Simulation summary

monoclinic ZrO2 in P21/c, fluorine–yttrium complex (FO–YZr), charge +1, spin 1/2, on the O site with 3 Zr at a mean 2.09 Å, about C1 symmetry, nucleus: Zr with 7 O at 2.05 to 2.28 Å, 2.18 Å from the atom with the most spin by DD-PBE0 on HSE06 geometries (remark: the isotropic part is numerically unsure by about 3 MHz; the isotropic part lacks core polarization) => isotropic ⁹¹Zr hyperfine coupling a 9.56 MHz
ordered Hf0.5Zr0.5O2 in Pc, carbon–scandium complex (CO–ScHf), polar orthorhombic phase, Hf and Zr in alternate (001) planes, charge +2, spin 1/2, on the O site with 1 Hf and 2 Zr at a mean 2.11 Å, about C1 symmetry, nucleus: Zr with 7 O at 2.09 to 2.26 Å, 3.21 Å from the atom with the most spin by PBEsol on HSE06 geometries (remark: the isotropic part is numerically unsure by about 3 MHz; the isotropic part lacks core polarization) => isotropic ⁹¹Zr hyperfine coupling a -17.5 MHz